Computed values

TASK gives N_O defect near the interface between amorphous HfO2 and the amorphous InGa3Zn2O8 beneath it (d = 0.1 Å from interface 1 into a-InGa3Zn2O8, first shell 2 Hf / 1 In) (remark: one site in one model; a metastable level in HSE06; includes a wider rearrangement of the stack; not converged with the cell's size; the same calculation in HSE06 missed its lab check) a (0/-1) charge transition level above the a-InGa3Zn2O8 VBM of 1.41 eV.